Computed values

BaBeP2O7 [P-1, #2] | r2SCAN | atomic volume 12.4 Å3/atom
Sr3EuN2I2 [P3m1, #156] | r2SCAN+rVV10 | atomic volume 26.0 Å3/atom